Task: estimate the DFT (r2SCAN) result for a Zn atom (bonded to 4 O; 3.36 Å from the defect) at an O vacancy (charge 0; the missing O was bonded to 2 In and 1 Zn; nearest metals Zn at 1.2 Å, In at 1.9 Å, In at 2.1 Å, Zn at 3.2 Å and Zn at 3.4 Å) in non-crystalline In-Zn oxide of metal composition In:Zn = 1:3 (remark: not checked against measurements; a learned potential made the glass; with the core hole its sign may differ).
Answer: ΔEB(Zn 1s, initial state) with respect to the pristine-film Zn average -0.24 eV and change in the atom's initial-state Zn 1s binding energy on introducing the defect 0.08 eV

Q: What does DFT (r2SCAN) give for a Zn atom (bonded to 4 O; 2.57 Å from the defect) at interstitial H (charge -1; as a hydroxyl; nearest metals Zn at 2.4 Å, Zn at 2.4 Å, Zn at 2.5 Å, Zn at 2.6 Å and Zn at 2.6 Å) in non-crystalline In-Zn oxide of metal composition In:Zn = 1:5 (remark: not checked against measurements; a learned potential made the glass; it may ionize in a larger cell; metals trap two of the electrons, and in HSE06 such forms are almost never as stable as charge +1; includes a lasting rearrangement of the glass; without the cell's charged background, about 0.2 eV higher per unit of positive charge; with the core hole its sign may differ)?
A: The ΔEB(Zn 1s, initial state) with respect to the pristine-film Zn average is 0.33 eV and the change in the atom's initial-state Zn 1s binding energy on introducing the defect is 0.28 eV.

Task: estimate the DFT (r2SCAN) result for a Zn atom (bonded to 5 O; 3.82 Å from the defect) at an O vacancy with one H 3.9 Å away (charge -1; as H on metal; the missing O was bonded to 2 In and 1 Ga; the metals nearest to the vacant site are In at 1.6 Å, In at 2.0 Å, In at 2.9 Å, In at 3.5 Å and Ga at 3.5 Å) in amorphous InGaZnO4 of low density (5.24 g/cm³) (remark: not checked against measurements; a learned potential made the glass; metals trap two of the electrons, and in HSE06 such forms are almost never as stable as charge +1; without the cell's charged background, about 0.2 eV higher per unit of positive charge; with the core hole its sign may differ).
Answer: ΔEB(Zn 1s, initial state) with respect to the pristine-film Zn average 0.13 eV and change in the atom's initial-state Zn 1s binding energy on introducing the defect 0.12 eV

Task: estimate the DFT (r2SCAN) result for a Zn atom (bonded to 4 O; 2.71 Å from the defect) (the higher in shift of 2 such) at an O vacancy (charge +2; the missing O was bonded to 1 Ga and 2 Zn; nearest metals Ga at 2.4 Å, Zn at 2.7 Å, Zn at 2.7 Å, Zn at 2.7 Å and Zn at 2.8 Å) in non-crystalline Ga-Zn oxide of metal composition Ga:Zn = 1:5 (remark: not checked against measurements; a learned potential made the glass; without the cell's charged background, about 0.2 eV higher per unit of positive charge; with the core hole its sign may differ).
Answer: ΔEB(Zn 1s, initial state) with respect to the pristine-film Zn average 0.34 eV and change in the atom's initial-state Zn 1s binding energy on introducing the defect 0.22 eV

Q: What does DFT (r2SCAN) give for a Zn atom (bonded to 4 O; 3.89 Å from the defect) at an O vacancy (charge 0; the missing O was bonded to 1 In, 1 Ga and 2 Zn; nearest metals Zn at 1.6 Å, Zn at 1.6 Å, In at 2.0 Å, Ga at 2.3 Å and Zn at 3.3 Å) in amorphous 2:1:3 indium-gallium-zinc oxide (remark: not checked against measurements; a learned potential made the glass; with the core hole its sign may differ)?
A: The ΔEB(Zn 1s, initial state) with respect to the pristine-film Zn average is -0.27 eV and the change in the atom's initial-state Zn 1s binding energy on introducing the defect is 0.11 eV.

Task: estimate the DFT (r2SCAN) result for a Zn atom (bonded to 4 O; 3.73 Å from the defect) at an O vacancy (charge +2; the missing O was bonded to 2 In and 2 Zn; nearest metals Zn at 2.2 Å, In at 2.5 Å, Zn at 2.6 Å, In at 2.6 Å and Zn at 3.3 Å) in non-crystalline In-Zn oxide of metal composition In:Zn = 1:2 (remark: not checked against measurements; a learned potential made the glass; without the cell's charged background, about 0.2 eV higher per unit of positive charge; with the core hole its sign may differ).
Answer: ΔEB(Zn 1s, initial state) with respect to the pristine-film Zn average 0.07 eV and change in the atom's initial-state Zn 1s binding energy on introducing the defect -0.01 eV

Task: estimate the DFT (r2SCAN) result for a Zn atom (neighbours O at 1.87, 1.96, 1.99 and 1.99 Å; nearest metal Zn at 2.84 Å) in non-crystalline Ga-Zn oxide of metal composition Ga:Zn = 1:1 (defect-free, melt-quenched sample 6) (remark: not checked against measurements; a learned potential made the glass).
Answer: ΔEB(Zn 1s, initial state) with respect to the pristine-film Zn average 0.23 eV

Task: estimate the DFT (r2SCAN) result for a Zn atom (bonded to 4 O; to 5 O without the defect; 2.61 Å from the defect) at an O vacancy (charge 0; the missing O was bonded to 1 Ga and 3 Zn; nearest metals Zn at 1.5 Å, Ga at 2.2 Å, Zn at 2.4 Å, Zn at 2.6 Å and Ga at 3.1 Å) in amorphous 1:3:6 indium-gallium-zinc oxide (remark: not checked against measurements; a learned potential made the glass; it may ionize in a larger cell; with the core hole its sign may differ).
Answer: ΔEB(Zn 1s, initial state) with respect to the pristine-film Zn average 0.42 eV and change in the atom's initial-state Zn 1s binding energy on introducing the defect 0.31 eV

Q: What does DFT (r2SCAN) give for a Zn atom (bonded to 4 O and 1 H; to 5 O without the defect; 1.92 Å from the defect) at an O vacancy holding two H (charge +2; as one H on metal and a hydroxyl; the missing O was bonded to 2 Ga and 1 Zn; nearest metals Ga at 1.7 Å, Zn at 2.0 Å, Ga at 2.5 Å, Zn at 2.9 Å and Ga at 3.1 Å) in non-crystalline Ga-Zn oxide of metal composition Ga:Zn = 2:1 (remark: not checked against measurements; a learned potential made the glass; includes a lasting rearrangement of the glass; without the cell's charged background, about 0.2 eV higher per unit of positive charge; with the core hole its sign may differ)?
A: The ΔEB(Zn 1s, initial state) with respect to the pristine-film Zn average is 0.50 eV and the change in the atom's initial-state Zn 1s binding energy on introducing the defect is 0.31 eV.